Q: What does GGA-PBEsol give for Fe2VTi (P4/mmm)?
A: The magnetization M is 0.2 μB per atom.